Simulation summary

[transition-state theory with Eckart tunneling on PBE0-D3(BJ)//ωB97X-D3(BJ)] protolytic elimination of HBr from TaBr₅ + CH₃OH to form Ta(CH₃O)Br₄ in the gas phase (remark: the same calculation in ωB97M-V missed its lab check on rates; overstated, as the saddle lies below the reactants): log10 of the high-pressure-limit rate constant (cm³ molecule⁻¹ s⁻¹) at 100 °C = -13.3, log10 of the high-pressure-limit rate constant (cm³ molecule⁻¹ s⁻¹) at 200 °C = -13.4, log10 of the high-pressure-limit rate constant (cm³ molecule⁻¹ s⁻¹) at 300 °C = -13.5, log10 of the high-pressure-limit rate constant (cm³ molecule⁻¹ s⁻¹) at 400 °C = -13.5
[transition-state theory with Eckart tunneling on ωB97M-V//ωB97X-D3(BJ)] gas-phase reaction Ti(N(CH3)2)4 + SiH(NH2)3 → TiH(N(CH3)2)3 + Si(NH2)3(N(CH3)2), second reactant: a molecular model of a hydride on nitride; surface modeled: silicon nitride (remark: not checked against measurements): log10 of the high-pressure-limit rate constant (cm³ molecule⁻¹ s⁻¹) at 100 °C = -24.6, log10 of the high-pressure-limit rate constant (cm³ molecule⁻¹ s⁻¹) at 200 °C = -22.8, log10 of the high-pressure-limit rate constant (cm³ molecule⁻¹ s⁻¹) at 300 °C = -21.6, log10 of the high-pressure-limit rate constant (cm³ molecule⁻¹ s⁻¹) at 400 °C = -20.8
[transition-state theory with Eckart tunneling on CCSD(T)//ωB97X-D3(BJ)] the gas-phase protolysis TaF5 + CH3CH(CH3)OH → Ta(CH3CH(CH3)O)F4 + HF (remark: the same calculation in ωB97M-V missed its lab check on rates; overstated, as the saddle lies below the reactants; its basis overbinds saddles with such heavy atoms, so the barrier is probably too low): log10 of the high-pressure-limit rate constant (cm³ molecule⁻¹ s⁻¹) at 100 °C = -12.4, log10 of the high-pressure-limit rate constant (cm³ molecule⁻¹ s⁻¹) at 200 °C = -13.0, log10 of the high-pressure-limit rate constant (cm³ molecule⁻¹ s⁻¹) at 300 °C = -13.3, log10 of the high-pressure-limit rate constant (cm³ molecule⁻¹ s⁻¹) at 400 °C = -13.5
[transition-state theory with Eckart tunneling on PBE0-D3(BJ)//ωB97X-D3(BJ)] the gas-phase reaction H2O + cyclo[CH2SiH2CH2SiH2] → CH3SiH2CH2SiH2OH, second reactant: a molecular model of a carbosilane ring of two Si; surface modeled: a low-k organosilicate (remark: not checked against measurements): log10 of the high-pressure-limit rate constant (cm³ molecule⁻¹ s⁻¹) at 100 °C = -30.6, log10 of the high-pressure-limit rate constant (cm³ molecule⁻¹ s⁻¹) at 200 °C = -26.9, log10 of the high-pressure-limit rate constant (cm³ molecule⁻¹ s⁻¹) at 300 °C = -24.5, log10 of the high-pressure-limit rate constant (cm³ molecule⁻¹ s⁻¹) at 400 °C = -22.7
[transition-state theory with Eckart tunneling on PBE0-D3(BJ)//ωB97X-D3(BJ)] the gas-phase abstraction TiCl4 + H → TiCl3 + HCl (remark: not checked against measurements): log10 of the high-pressure-limit rate constant (cm³ molecule⁻¹ s⁻¹) at 100 °C = -11.9, log10 of the high-pressure-limit rate constant (cm³ molecule⁻¹ s⁻¹) at 200 °C = -11.5, log10 of the high-pressure-limit rate constant (cm³ molecule⁻¹ s⁻¹) at 300 °C = -11.1, log10 of the high-pressure-limit rate constant (cm³ molecule⁻¹ s⁻¹) at 400 °C = -10.9
[transition-state theory with Eckart tunneling on ωB97M-V//ωB97X-D3(BJ)] protolytic elimination of CH₄ from SiCl(CH₃)₃ + HCl to form SiCl₂(CH₃)₂ in the gas phase (remark: this method missed its lab check on rates): log10 of the high-pressure-limit rate constant (cm³ molecule⁻¹ s⁻¹) at 100 °C = -34.9, log10 of the high-pressure-limit rate constant (cm³ molecule⁻¹ s⁻¹) at 200 °C = -30.4, log10 of the high-pressure-limit rate constant (cm³ molecule⁻¹ s⁻¹) at 300 °C = -27.4, log10 of the high-pressure-limit rate constant (cm³ molecule⁻¹ s⁻¹) at 400 °C = -25.3
[transition-state theory with Eckart tunneling on PW6B95-D3(BJ)//ωB97X-D3(BJ)] homogeneous gas reaction WOF₄ + H₂ → WH(OH)F₄ (addition route) (remark: not checked against measurements; may be far slower at low pressure): log10 of the high-pressure-limit rate constant (cm³ molecule⁻¹ s⁻¹) at 100 °C = -38.5, log10 of the high-pressure-limit rate constant (cm³ molecule⁻¹ s⁻¹) at 200 °C = -33.0, log10 of the high-pressure-limit rate constant (cm³ molecule⁻¹ s⁻¹) at 300 °C = -29.3, log10 of the high-pressure-limit rate constant (cm³ molecule⁻¹ s⁻¹) at 400 °C = -26.7
[transition-state theory with Eckart tunneling on PBE0-D3(BJ)//ωB97X-D3(BJ)] protolytic elimination of HCl from TiCl₄ + H₂O₂ to form Ti(OOH)Cl₃ in the gas phase (remark: the same calculation in ωB97M-V missed its lab check on rates): log10 of the high-pressure-limit rate constant (cm³ molecule⁻¹ s⁻¹) at 100 °C = -17.8, log10 of the high-pressure-limit rate constant (cm³ molecule⁻¹ s⁻¹) at 200 °C = -17.0, log10 of the high-pressure-limit rate constant (cm³ molecule⁻¹ s⁻¹) at 300 °C = -16.4, log10 of the high-pressure-limit rate constant (cm³ molecule⁻¹ s⁻¹) at 400 °C = -16.0